formula & symmetry & case & theory & result & expt. \\
\hline
LaCaC & C2/m & - & DFT-r2SCAN & theoretical band gap 0.00 eV & - \\
InMg$_{2}$AgS$_{4}$ & Cm & - & strained cells' levels (r2SCAN, without spin-orbit coupling) & conduction-band deformation potential 2.9 eV & - \\
ordered Mg$_{0.5}$Cd$_{0.5}$Zr & P4mm & - & DFT-r2SCAN & ΔE$_{f}$ -0.10 eV/atom & - \\
wurtzite ZnO & P63mc & - & Boltzmann equation in r2SCAN & wave-like tunneling fraction of the lattice thermal conductivity at 300 K from the Boltzmann transport equation with r2SCAN 0.00 %; highest-to-lowest directional ratio of lattice thermal conductivity κ$_{l}$ at 300 K obtained by solving the BTE with r2SCAN force constants 1.14; lattice thermal conductivity along the least conductive direction at 300 K (r2SCAN) 46.6 W/(m·K); mean relative phonon linewidth at 300 K (BTE, r2SCAN) 0.80 %; orientation-averaged phonon thermal conductivity at 300 K from r²SCAN Boltzmann transport calculations 48.80 W/(m·K) & thermal conductivity 54 W/(m K) (hexagonal, 300 K, mean over crystal axes) \\
ordered MgTe$_{0.8}$S$_{0.2}$ & I$\bar{4}$ & temperature: 300 & r2SCAN+rVV10 & lattice thermal conductivity κ$_{L}$ in the c direction at 300 K from the phonon BTE with the r2SCAN functional 7.03 W/(m·K) & - \\
Ba2Cu(PO4)2 & C2/m & - & r2SCAN+U & net magnetization 0.00 Bohr magnetons per atom & - \\
Sr$_{4}$TlO$_{5}$ & I4/m & - & r2SCAN+rVV10 & mean atomic volume 16.8 A^3/atom & - \\
Sn$_{3}$InMg$_{2}$ & Cmmm & - & DFT-r2SCAN & ΔE$_{f}$ 0.00 eV/atom & - \\